Computed values

Zn at the coincidence interface of Mo(001) with TiN(001) (most stable site, one solute atom per 0.79 nm², matched at 8:9 surface cells, rotated by 45°, TiN strained by -0.7% and -0.7%) was studied in DFT (r2SCAN) (remark: an idealized interface, with no sites tried inside the TiN), where its shortest Zn-Ti distance from the solute equals 2.64 Å, its shortest Zn-Mo distance from the solute equals 2.65 Å, its shortest Zn-N distance from the solute equals 3.42 Å, its Bader charge of the Zn solute equals -0.59 e and its Voronoi volume of the Zn solute equals 15.5 Å³.